compound  symmetry  functional  remark  alloy formation enthalpy from the I4/mmm parent compounds RuCu4Au4 and RuCo4Cu4 [meV per atom]
RuCoCu4Au3  Imm2  PET-OMat-S (machine-learned potential)  doubtful: the cell and its end members may not have kept one structure  27.71